r2SCAN ΔSCF on r2SCAN+rVV10 geometries gives a C atom (in C12H33HfN4; bonded to 3 H and C; C-C 1.53 Å; one of 3 alike) of reacted Hf(NEtMe)4 (turned into C12H33HfN4 (with H from the slab, on O)) on Si(100)-(2×1) with every dimer capped by one OH and one H, the OH groups aligned on one side of the row (surface concentration Γ = 0.42 nm⁻²) (remark: its lab check passed, but had no case like this; other products may be lower) an E<sub>B</sub>(C 1s) (adsorbate-free surface E<sub>vac</sub> = 0, calibrated to one experimental line) of 289.62 eV.